Compound	Symmetry	System	Theory	Remark	Density of states within about 0.4 eV of the Fermi level [states/eV per atom]
SrCu$_{2}$SnSb$_{2}$	P$\bar{3}$m1	neutral Sn-on-Sr antisite defect, 24-atom cell	BEEF-vdW	doubtful	0.253
Sr$_{3}$Sn$_{4}$Sb	I4/mcm	substitutional K impurity at the Sr site (11-fold site), 1 in 12	r2SCAN+SOC	-	0.475